Simulation summary

With DFT (r2SCAN), we obtain for monoclinic Dy6UO12 in P2_1/c a modulus of rigidity (G) of 68 GPa and a Young's modulus of elasticity of 176 GPa.